{"formula": "hydroxylated α-cristobalite SiO2(101) with 4.9 single silanols per nm²", "case": "reaction O-H* + SbI3 → O-SbI2* + HI (first ligand exchange), surface supercell of 1.63 nm²", "xc": "transition-state theory on HSE06-D3(BJ)//r²SCAN+rVV10", "remark": "r2SCAN+rVV10 missed its lab check on barriers; a higher saddle may lie on the way; the products lie above the transition state", "log10(k/s⁻¹) from the adsorbed state at 400 °C": 5.5}